Simulation summary

tetragonal Mg$_{5}$S$_{4}$Te (#82) was studied in r2SCAN+rVV10, where its calculated E$_{g}$^dir equals 3.513 eV.
Within r2SCAN+rVV10, tetragonal cesium tetrachloromanganate(II) (#139) (remark: not the ground state) is found to have an E$_{form}$ of -2.12 eV/atom. Measurements on Cs2MnCl4 (phase not stated) find a formation enthalpy of -333.8 kcal/mol (298 K, solution calorimetry).
monoclinic Hg$_{2}$Sr$_{3}$P$_{4}$ (#12) was studied in DFT-LDA, where its lowest optical phonon frequency at Γ (imaginary shown as negative) equals 59.33 1/cm.
Within HSE06+D3, orthorhombic GaSCl (#38) is found to have a length of lattice vector a of 3.585 Å, a lattice constant b of 7.114 Å, a cell parameter along the c axis of 6.611 Å, a ρ of 2.703 g/cc, a mean distance to the closest neighbouring atom of 2.143 Å and a d$_{min}$(Cl–first shell) of 2.123 Å.